Calculated properties

HSE06 gives the magnesium tin antimonide MgSnSb2 (space group P-42c, #112) a calculated band gap E_g of 0.33 eV.